Simulation summary

[vdW-DF] ReMo3S8 (space group P-6m2, #187), under 1.5 GPa: density of states within about 0.4 eV of the Fermi energy = 0.254 states/eV per atom
[r2SCAN] NbVO2Se2 (space group Cmmm, #65): density of states within about 0.4 eV of the Fermi energy = 0.480 states/eV per atom, maximum local spin moment = 1.736 Bohr magnetons
[PBEsol] Sn (space group Pm-3m, #221): density of states within about 0.4 eV of the Fermi energy = 0.547 states/eV per atom
[r2SCAN] B2NSb (space group Amm2): density of states within about 0.4 eV of the Fermi energy = 0.339 states/eV per atom
[vdW-DF-cx] AlB5N4As2 (space group P3m1, #156), same cell size and shape as AlB5N4P2: density of states within about 0.4 eV of the Fermi energy = 0.273 states/eV per atom
[GFN1-xTB (tight binding)] Ti2LiO4 spinel, +4.5% isotropic strain within the (001) plane: density of states within about 0.4 eV of the Fermi energy = 0.524 states/eV per atom, strain energy Es = 12.52 meV/atom, mean in-plane stress (negative in compression) = 4.671 GPa
[PBE] Ti2CN (space group P3m1, #156): density of states within about 0.4 eV of the Fermi energy = 0.311 states/eV per atom, configurational energy (P-3m1 ordering taken as zero) = -10.98 meV/atom
[PBEsol] SnW3S7Se (space group P3m1, #156), same cell size and shape as W3VS7Se: density of states within about 0.4 eV of the Fermi energy = 0.133 states/eV per atom
[optB88-vdW] Co7Ge2Si2 (space group P3m1, #156), +2% isotropic strain within the (10-10) plane: density of states within about 0.4 eV of the Fermi energy = 1.045 states/eV per atom, spin polarization around the Fermi energy = -12.64 %, maximum local spin moment = 0.582 Bohr magnetons
[r2SCAN] Sn3Ag7Au2 (space group Amm2, #38), applied [010]–[100] shear of +1.2% (remark: doubtful): density of states within about 0.4 eV of the Fermi energy = 0.274 states/eV per atom
[PBE] tetragonal VCeO4 (space group I41/amd, #141), -1.6% isotropic strain within the (100) plane (remark: doubtful): density of states within about 0.4 eV of the Fermi energy = 0.754 states/eV per atom, spin polarization around the Fermi energy = 83.46 %
[PBE] VTiZrN3 (space group P3m1, #156): density of states within about 0.4 eV of the Fermi energy = 0.553 states/eV per atom
[PBEsol] Al8Mn4Lu (space group I4/mmm, #139), under 8 GPa: density of states within about 0.4 eV of the Fermi energy = 0.598 states/eV per atom
[LDA] WRu3O8 (space group R-3, #148): density of states within about 0.4 eV of the Fermi energy = 0.623 states/eV per atom
[r2SCAN] AlTa3C2 MAX phase, -1.2% isotropic strain within the (10-10) plane: density of states within about 0.4 eV of the Fermi energy = 0.171 states/eV per atom, strain energy Es = 6.037 meV/atom, mean in-plane stress (negative in compression) = -6.213 GPa
[PBE] ZrNbGe2O8 (space group P-4m2, #115), under 1.5 GPa (remark: doubtful): density of states within about 0.4 eV of the Fermi energy = 0.174 states/eV per atom
[rev-vdW-DF2] HfCSi2Te8 (space group P3m1): density of states within about 0.4 eV of the Fermi energy = 0.658 states/eV per atom
[LDA] Pt6CoNiSi8 (space group Cm): density of states within about 0.4 eV of the Fermi energy = 0.256 states/eV per atom
[r2SCAN+D3(BJ)] ReMoS4 (space group C2/m, #12), +2% [001] uniaxial strain, lateral dimensions fixed: density of states within about 0.4 eV of the Fermi energy = 0.408 states/eV per atom, strain energy Es = 3.444 meV/atom, uniaxial stress (tension positive) = 2.957 GPa
[vdW-DF-cx] BiSbSe2 (space group P3m1, #156), same cell size and shape as BiSbTe2: density of states within about 0.4 eV of the Fermi energy = 0.131 states/eV per atom
[PBE] NbTaAl10 (space group P312) (remark: doubtful): density of states within about 0.4 eV of the Fermi energy = 0.484 states/eV per atom
[PW91+U] Co2SrO3 (space group Cmmm, #65), ferromagnetically ordered: density of states within about 0.4 eV of the Fermi energy = 0.447 states/eV per atom, spin polarization around the Fermi energy = -63.82 %, maximum local spin moment = 2.473 Bohr magnetons
[PBEsol] TaNbN2 (space group P-6m2), P-6m2 order with 25% unlike pairs: density of states within about 0.4 eV of the Fermi energy = 0.189 states/eV per atom, relative energy vs. the P-3m1 ordering with 25% heteroatomic pairs = 0.336 meV/atom
[LAK] Ni2Co2RuSi10 (space group I4mm, #107): density of states within about 0.4 eV of the Fermi energy = 0.259 states/eV per atom